DFT results

ordered Hf0.5Zr0.5O2 in Cmmm, Si replacing Zr by DFT (r2SCAN) => closest silicon–oxygen distance, charge state +2 1.73 angstrom, Si off-site displacement, q = +2 0.30 angstrom, closest silicon–oxygen distance, charge state +1 1.81 angstrom, Si off-site displacement, q = +1 0.13 angstrom